Simulation summary

At the HSE level, the (1 1 0) surface plane of Zr5Ru4Ni (space group P4/mmm) (slab thickness = 4.5 Å) shows a work function φ of 3.92 eV.

According to r²SCAN, the (0 0 1) surface plane of ScPtIn2 (space group Cmcm) (slab thickness = 7.6 Å) has a work function φ of 3.98 eV.

According to HSE, the (1 0 1) surface plane of Pt5Zn4Ga (space group P4/mmm) (slab thickness = 11.2 Å) has a work function φ of 4.73 eV.

According to mTASK, the (010) surface of TiRuSi (space group Pnma) (7.9 Å film) has a work function φ of 4.11 eV.

At the BEEF-vdW level, the (0 0 1) surface plane of ZrTiGe (space group I4/mmm) (slab thickness = 7.4 Å) shows a work function φ of 3.42 eV.

According to HSE, the (001) surface of La2SnO (space group P4/nmm) (9.2 Å film) (remark: doubtful) has a work function φ of 3.26 eV.

According to r²SCAN, the (0 0 1) surface plane of LaAuZn2 (space group Cmcm) (slab thickness = 6.8 Å) has a work function φ of 3.94 eV.

At the GGA-PBEsol level, the (11-20) surface plane of ScNbN2 (space group P63/mmc) (slab thickness = 7.6 Å) shows a work function φ of 3.33 eV.

According to GGA-PBEsol, the (11-20) surface plane of Ba2CuZn (space group R3m) (slab thickness = 6.7 Å) has a work function φ of 2.56 eV.

According to optPBE-vdW, the (1 1 0) surface plane of La2AuGe (space group Fm-3m) (slab thickness = 7.9 Å) has a work function φ of 3.34 eV.

According to rVV10, the (110) surface of B2 ScIr (space group Pm-3m) (9.0 Å film) (remark: doubtful) has a work function φ of 4.47 eV.

According to r²SCAN+SOC, the (10-11) surface plane of Sr4S3 (space group R-3m) (slab thickness = 10.9 Å) has a work function φ of 3.41 eV.

At the r²SCAN+SOC level, the (0 1 0) surface plane of Sr2Pt2In (space group C2/c) (slab thickness = 8.9 Å) shows a work function φ of 3.06 eV.

At the rVV10 level, a 2D slab of CrPd2O6 (space group C2/m) (2 layers thick) shows a work function φ of 7.34 eV.

At the GGA-PBEsol level, the (10-10) surface of Ba2MgSn6 (space group P-3m1) (12.0 Å film) shows a work function φ of 2.96 eV.

According to MS1, a thin film exposing the (100) face of Ca2Pd2Bi (about 8 Å thick, orientation given in the ordered crystal's axes, with magnesium in place of the outermost calcium) has a work function φ of 3.54 eV.

According to GGA-PBEsol, the (100) surface of BaZn2AlSn (space group I4mm) (4.6 Å film) has a work function φ of 3.54 eV.

At the HSE level, the (010) surface of HfNbTi2C4 (space group Cm) (4.7 Å film) shows a work function φ of 3.93 eV.

At the LDA level, the (10-10) surface of Ca3Mg4 (space group P63/m) (8.1 Å film) shows a work function φ of 2.99 eV.

At the HSEsol level, the (1 1 0) surface plane of Sc3Zn2Ga (space group P4/mmm) (slab thickness = 7.0 Å) shows a work function φ of 4.08 eV.

At the BEEF-vdW level, a thin film exposing the (111) face of Fr2WBr6 (thickness t ≈ 12 Å (ordered-cell indices)) shows a work function φ of 4.08 eV.

At the r²SCAN level, the (0 1 0) surface plane of Zr3Pt3ZnAl2 (space group Amm2) (slab thickness = 12.2 Å) shows a work function φ of 3.98 eV.

At the r²SCAN+SOC level, the (110) surface of Mg5PdCu4 (space group P4/mmm) (8.8 Å film) shows a work function φ of 3.87 eV.

At the HISS level, the (100) surface of BaZn2InSn (space group P4/nmm) (4.6 Å film) shows a work function φ of 3.51 eV.